Calculated properties

Compound & Symmetry & System & Method & Result \\
\hline
Ca$_{10}$V$_{6}$O$_{25}$ & P-6, hexagonal & - & r2SCAN+rVV10 & mass per unit volume 3.19 g/cc; energy above the lowest-energy combination of other phases 1 meV per atom; crystal binding energy relative to isolated atoms 6.13 eV/atom \\
Ba2NbAs3 & Pnma & no spin & r2SCAN+rVV10 & mass per unit volume 5.26 g/cc; crystal binding energy relative to isolated atoms 4.52 eV/atom \\